DFT results

compound & case & method & remark & result \\
\hline
a-Ta2O5 (4.7 OH/nm²) & reaction O-H* + HfCl4 → O-HfCl3* + HCl at a full inhibitor layer of (dimethylamino)trimethylsilane (bound by SiMe3(NMe2) + H* → SiC3H9* + C2H7N; 3.9 per nm²), surface cell area 1.27 nm², p = 10 Pa & transition-state theory on ωB97M-V//r²SCAN+rVV10 & not checked against measurements; a higher saddle may lie on the way; an unconfirmed saddle; one patch of a glass that a learned potential made; the slab has a lower form; with estimated vibrations & decadic logarithm of the rate coefficient in s⁻¹ for reaction out of the adsorbed state at 250 °C -12.0 \\
polar orthorhombic (Pca21) HfO2 with Sc on 6.25% of the cation sites and compensating vacancies on 1.56% of the O sites & (001) film at -2% biaxial strain, one quasi-random Hf30Sc2O63 cell, single domain, axis 1 the long one and 3 along the polarization as counted from fluorite & r2SCAN & not checked against measurements & piezoelectric coefficient e33 -0.53 C/m2; piezoelectric coefficient e31 -0.84 C/m2; piezoelectric coefficient e32 -1.35 C/m2; piezoelectric coefficient e15 -0.04 C/m2; piezoelectric coefficient e24 0.75 C/m2 \\
α-cristobalite SiO2(101) surface with 4.9 single silanols/nm² & etch step (*O)3ZrF + HF(g) → (*O)2ZrF2···*OH (HF adding across the Zr-O back bond; Zr in place of the reacting Si atom), 1.63 nm² surface cell & r²SCAN+rVV10 & charges from the smooth valence density & net Bader charge on the Zr atom involved in the reaction at the transition state 2.70 e; net Bader charge on the O atom involved in the reaction at the transition state -1.48 e; net Bader charge on the F atom involved in the reaction at the transition state -0.77 e; net Bader charge on the H atom involved in the reaction at the transition state 0.72 e \\
V_O with 2 added F near the a-Al2O3/a-InGaZnO4 interface & 1.5 angstroms inside the InGaZnO4 (amorphous) from interface 1 & r2SCAN & one site in one model; shallow levels aren't counted & most stable charge state over the full EF range of the a-InGaZnO4 bandgap 0.00 e \\
HF-mediated In–Sb bond scission in the InSb model cluster InCl2(H2O)-SbH2 in water & explicit solvation by 3 further H2O, 1 mol dm⁻³ etchant, mechanism in which the metal first coordinates the new ligand & LC-ωPBE-D3(BJ)/SMD//B3LYP-D4 & this method missed its lab check; the metal has fewer neighbors than in many solids, so may react far more easily than its film; the metal may hold too few waters; ωB97M-V's barriers on metals are below measured ones & Gibbs free energy of activation ΔG‡ at 25 °C for the greatest climb from the reactants or any previously reached minimum 81.7 kJ/mol; decadic logarithm of the Eyring–Polanyi rate per bond in s⁻¹ at 25 °C with etchant at 1 mol dm⁻³ -1.5 \\
O-covered cubic TaN(100) at a coverage of 2.6 O atoms/nm², starting from the clean surface & 0.77 nm² surface cell & r²SCAN+rVV10 & a rebuilt layer, which a real surface needn't reach; r2SCAN+rVV10's magnetism here may be an artefact; the starting surface has a lower form & average Bader charge, before surface modification, on surface Ta atoms that receive 1 added O 1.90 e; mean QTAIM (Bader) atomic charge of surface Ta in the modified surface, 1 added O attached 2.46 e; mean Ta–N back-bond length before modification, for back bonds that stay intact, surface Ta bonded to 1 of the added O 2.220 Å; post-modification average Ta–N back-bond distance (unbroken bonds) at surface Ta sites with 1 added O 2.232 Å \\
wurtzite GaN with Zn on 16.7% of the cation sites and Ta on 8.33% of the cation sites & stress-free, one quasi-random Ga36Zn8Ta4N48 cell & r²SCAN+rVV10 & not checked against measurements & thickness-mode electromechanical coupling coefficient kt² 2.2 % \\
amorphous oxide with a metal composition of In:Ga:Zn = 1:3:2 & O atom (bonded to 1 In, 2 Ga and 1 Zn; 3.75 Å from the defect) at an O vacancy holding one H (charge -1; as H on metal; the missing O was bonded to 2 In, 1 Ga and 1 Zn; nearest metals In at 2.0 Å, In at 2.2 Å, Ga at 2.2 Å, Zn at 2.3 Å and Ga at 3.5 Å) & HSE06 on r²SCAN geometries & such values missed their lab check; a learned potential made the glass; metals trap two of the electrons, and in HSE06 such forms are almost never as stable as charge +1 & ¹⁷O quadrupolar coupling constant C_Q -2.56 MHz \\
3C-SiC:Ga (F-43m, 1.56% of Si sites, [Ga] = 7.6×10²⁰ cm⁻³) & regularly spaced neutral dopants, constrained to the pristine r2SCAN cell, no SO coupling & TASK on r²SCAN geometries & not checked against measurements & EV − EF 0.095 eV; height of the conduction-band minimum (CBM) above the Fermi energy 2.034 eV \\
formation of RhH(CH3)Cl(CO) from RhCl(CO) and CH4 by gas-phase oxidative addition & - & r²SCAN-D4//ωB97X-D3(BJ) & the same calculation in ωB97M-V missed its lab check on activation energies & enthalpy barrier at 298 K with respect to the free reactants on the triplet potential energy surface 82.2 kJ/mol \\
(21-31) twin boundary in hcp Ru with Ti solute & solute coverage of one atom per 0.93 nm² & r2SCAN & this method missed its lab check & ΔE_seg for the most stable segregation site, bulk Ru substitutional reference (negative = attractive) -0.50 eV \\
F loss from TiF2* to give TiF* and F* on Si-terminated C49-TiSi2(021) (a axis shortest, b axis longest) & - & harmonic transition-state theory on rev-vdW-DF2 & this method missed its lab check on barriers & log10 of the site-normalized backward rate constant in s⁻¹ at unit coverages, 300 °C 8.0 \\